DFT results

DFT-r2SCAN predicts that PbSn5Se6 (C2/m) (shear strain of +2.4% between the [001] and [010] directions) has an average nearest-neighbor distance of 2.981 Å, a minimum first-shell coordination distance d_min of Pb of 3.046 Å and a maximum distance from Pb to its first-shell neighbors of 3.088 Å. DFT-r2SCAN gives Nb4Rh4Sn3Sb (P-43m) (biaxially strained by +1% in the (111) plane, cell otherwise fixed) an average nearest-neighbor distance of 2.671 Å, a minimum first-shell coordination distance d_min of Sn of 2.692 Å and a maximum distance from Sn to its first-shell neighbors of 2.700 Å. DFT-r2SCAN gives K2AuCuS2 (C2/m) (with the lattice vectors of K2AuCuSe2) an average nearest-neighbor distance of 2.605 Å and an average nearest-neighbor distance at the 2-coordinate S site of 2.261 Å. DFT-r2SCAN predicts that Ti2Nb3 (R-3m) (with the lattice vectors of Ti2W3) has an average nearest-neighbor distance of 2.667 Å and an average nearest-neighbor distance at the 8-coordinate Nb site of 2.745 Å. DFT-r2SCAN gives MoRu4Co (R3) (biaxially strained by +1.6% in the (0001) plane, cell otherwise fixed) an average nearest-neighbor distance of 2.616 Å, a minimum first-shell coordination distance d_min of Co of 2.610 Å and a maximum distance from Co to its first-shell neighbors of 2.735 Å. DFT-r2SCAN gives Ca3Fe2PbO9 (P-3m1) (with the lattice vectors of Ba3Fe2PbO9) an average nearest-neighbor distance of 2.062 Å and an average nearest-neighbor distance at the 12-coordinate Ca site of 2.835 Å. DFT-PBEsol predicts that thallium mononitrate (TlNO3) (R3m) (with the lattice vectors of KNO3) has an average nearest-neighbor distance of 1.576 Å and an average nearest-neighbor distance at the 9-coordinate Tl site of 2.857 Å. DFT-r2SCAN predicts that In2S2Se (Cc) has an average nearest-neighbor distance of 2.466 Å, an a of 12.07 Å, a b-axis lattice constant of 7.090 Å, a lattice constant c of 7.732 Å, a β (conventional cell) of 121.5 deg and an average nearest-neighbor distance at the 4-coordinate In site of 2.532 Å. DFT-r2SCAN gives GeSi7 (Cmm2) (with the lattice vectors of SnSi7) an average nearest-neighbor distance of 2.402 Å and an average nearest-neighbor distance at the 4-coordinate Ge site of 2.455 Å. DFT-r2SCAN gives Mg2CdO3 (Pmmm) (on the lattice of Mg2ZnO3) an average nearest-neighbor distance of 2.063 Å and an average nearest-neighbor distance at the 6-coordinate Cd site of 2.163 Å. DFT-HSE06 predicts that Li5NBr2 (Immm) (shear strain of +1.12% between the [010] and [100] directions) has an average nearest-neighbor distance of 2.095 Å, a minimum first-shell coordination distance d_min of Br of 2.651 Å and a maximum distance from Br to its first-shell neighbors of 2.755 Å. DFT-r2SCAN predicts that Ni2PdSn (Cmcm) (with the lattice vectors of Ni2AuSn) has an average nearest-neighbor distance of 2.611 Å and an average nearest-neighbor distance at the 14-coordinate Pd site of 2.845 Å. DFT-r2SCAN gives Al4SiC4 (P63mc) (+2.25% uniaxial strain along [11-20], other dimensions held) an average nearest-neighbor distance of 1.942 Å and a minimum first-shell coordination distance d_min of Al of 1.914 Å. DFT-HSE06 predicts that β-strontium carbodiimide (R-3m) (shear strain of +5.4% between the [11-20] and [0001] directions) has an average nearest-neighbor distance of 1.581 Å, a minimum first-shell coordination distance d_min of C of 1.228 Å and a maximum distance from C to its first-shell neighbors of 1.228 Å. DFT-r2SCAN gives InGa3P3Sb (R3m) (biaxially strained by +1% in the (0001) plane, cell otherwise fixed) an average nearest-neighbor distance of 2.437 Å, a minimum first-shell coordination distance d_min of Sb of 2.572 Å and a maximum distance from Sb to its first-shell neighbors of 2.654 Å. DFT-PBEsol predicts that Ti2NbSi3 (P-6m2) (with the lattice vectors of Ti2NbAl3) has an average nearest-neighbor distance of 2.840 Å and an average nearest-neighbor distance at the 12-coordinate Si site of 2.857 Å. DFT-HSE06 predicts that kesterite-type copper zinc tin sulphide (+3% uniaxial deformation along [001], cell otherwise fixed) has an average nearest-neighbor distance of 2.371 Å, a minimum first-shell coordination distance d_min of Cu of 2.359 Å and a maximum distance from Cu to its first-shell neighbors of 2.364 Å. DFT-r2SCAN gives cadmium hafnate (CdHfO3) (R-3) (with the lattice vectors of CaHfO3) an average nearest-neighbor distance of 2.095 Å and an average nearest-neighbor distance at the 6-coordinate Cd site of 2.375 Å. DFT-r2SCAN gives PtNiSi (P3m1) (+3.6% uniaxial deformation along [1-100], cell otherwise fixed) an average nearest-neighbor distance of 2.334 Å, a minimum first-shell coordination distance d_min of Pt of 2.395 Å and a maximum distance from Pt to its first-shell neighbors of 2.867 Å. DFT-r2SCAN gives Zr2Ru3GeSi3 (Amm2) (on the lattice of Zr2Ru3PdSi3) an average nearest-neighbor distance of 2.514 Å and an average nearest-neighbor distance at the 5-coordinate Ge site of 2.567 Å. r²SCAN+D3(BJ) predicts that rhombohedral antimony tritelluride (R-3m) (shear strain of +2.4% between the [11-20] and [0001] directions) has an average nearest-neighbor distance of 3.023 Å, a minimum first-shell coordination distance d_min of Sb of 2.991 Å and a maximum distance from Sb to its first-shell neighbors of 3.167 Å. DFT-r2SCAN gives Sc2Ir3Ga (R-3m) (on the lattice of Y2Ir3Ga) an average nearest-neighbor distance of 2.690 Å and an average nearest-neighbor distance at the 16-coordinate Sc site of 3.168 Å. DFT-r2SCAN predicts that TaRu5 (Cmmm) (with the lattice vectors of TaNi5) has an average nearest-neighbor distance of 2.490 Å and an average nearest-neighbor distance at the 12-coordinate Ru site of 2.529 Å. DFT-r2SCAN predicts that W3Ta (P4/mmm) (on the lattice of W3Mo) has an average nearest-neighbor distance of 2.744 Å and an average nearest-neighbor distance at the 8-coordinate Ta site of 2.744 Å. DFT-r2SCAN gives MgYGaO4 (Imma) (with the lattice vectors of MgScGaO4) an average nearest-neighbor distance of 1.913 Å and an average nearest-neighbor distance at the 6-coordinate Y site of 2.168 Å. DFT-r2SCAN predicts that PdAuZn (I4mm) (biaxially strained by +2.25% in the (001) plane, cell otherwise fixed) has an average nearest-neighbor distance of 2.659 Å, a minimum first-shell coordination distance d_min of Pd of 2.614 Å and a maximum distance from Pd to its first-shell neighbors of 3.011 Å. DFT-r2SCAN predicts that Sc2Si (P-62m) (with the lattice vectors of Ti2Si) has an average nearest-neighbor distance of 2.592 Å and an average distance from the Sc site to the atoms in its nearest-neighbour shell of 2.757 Å. DFT-r2SCAN gives TiRuRhMg (F-43m) (with the lattice vectors of TiRuRhIn) an average nearest-neighbor distance of 2.712 Å and an average nearest-neighbor distance at the 8-coordinate Mg site of 2.712 Å. DFT-r2SCAN gives TiGeO4 (I-4m2) (biaxially strained by -3.6% in the (110) plane, cell otherwise fixed) an average nearest-neighbor distance of 1.854 Å, a minimum first-shell coordination distance d_min of Ti of 1.876 Å and a maximum distance from Ti to its first-shell neighbors of 1.979 Å. DFT-r2SCAN gives Na2ZnGeSeS3 (Cm) (on the lattice of Na2ZnSnSeS3) an average nearest-neighbor distance of 2.420 Å and an average nearest-neighbor distance at the 4-coordinate Ge site of 2.289 Å. DFT-HSE06 gives CdGaSbSe (R3m) (biaxially strained by -3% in the (0001) plane, cell otherwise fixed) an average nearest-neighbor distance of 2.524 Å, a minimum first-shell coordination distance d_min of Sb of 2.585 Å and a maximum distance from Sb to its first-shell neighbors of 2.753 Å. DFT-r2SCAN predicts that TiMoCN (P4mm) (on the lattice of TiNbCN) has an average nearest-neighbor distance of 2.132 Å and an average nearest-neighbor distance at the 6-coordinate Mo site of 2.189 Å.